Calculated properties

DFT-r2SCAN run on LaSe2 [Immm], +1.5% biaxial strain in the (010) plane (remark: without LO-TO splitting) finished: ω_max(Γ) = 287 cm-1
PET-OMat-S (machine-learned potential) run on kesterite Ag2ZnSiS4, -0.8% uniaxial strain along [110] (remark: without LO-TO splitting) finished: ω_max(Γ) = 471 cm-1
SevenNet-0 (machine-learned potential) run on La2GaAl2Ge [P-6m2], +1% biaxial strain in the (0001) plane (remark: without LO-TO splitting) finished: ω_max(Γ) = 284 cm-1
DFT-PBEsol run on NaLiSe [F-43m] (remark: without LO-TO splitting) finished: ω_max(Γ) = 246 cm-1
CHGNet 0.3.0 (machine-learned potential) run on CrTiSi3C5 [P3m1], +1% biaxial strain in the (0001) plane, other dimensions held (remark: without LO-TO splitting) finished: ω_max(Γ) = 781 cm-1
DFT-PBEsol run on LiScC [F-43m], +2% uniaxial strain along [111] (remark: without LO-TO splitting) finished: ω_max(Γ) = 519 cm-1
HSE12s run on TaNbV4 [F-43m] (remark: without LO-TO splitting) finished: ω_max(Γ) = 313 cm-1
rVV10 run on Zr2SnS5Se [P3m1] (remark: without LO-TO splitting) finished: ω_max(Γ) = 330 cm-1